Computed values

Crystal, Symmetry, System, Method, Result
PdZrMoSe6, Cm, "neutral Se vacancy (site 4 of 6), 27-atom cell", HSE06, density of states within about 0.4 eV of the Fermi level 0.213 states/eV per atom
TiTe4, P4/mcc, -, LDA, formation energy -0.44 eV/atom